Computed values

| Crystal | Space group | Method | C44 [GPa] | Poisson's ratio νH in the Hill approximation | vL (polycrystal) [km s⁻¹] | Polycrystalline transverse sound velocity [km s⁻¹] | Debye temperature ΘD from the average sound velocity [K] |
|---|---|---|---|---|---|---|---|
| tetragonal ZnAgYLa | P4mm, #99 | PET-MAD-S 1.6 (machine-learned potential) | 24.78 | 0.328 | 3.509 | 1.774 | 202.4 |